formula, space group, system, method, result
Y2Cu5Bi, Pmm2, spin-paired calculation, r2SCAN, atomic volume 19 A^3/atom
ScPdAs, Pnma, -, r2SCAN+rVV10, magnetization M 0.0 μB per atom
MnP-type VS, -, -, LDA, dimensionless spin-fluctuation-mediated repulsion μₛ 0.67
CaNF, C2/m, -, r2SCAN, atomic volume 14 A^3/atom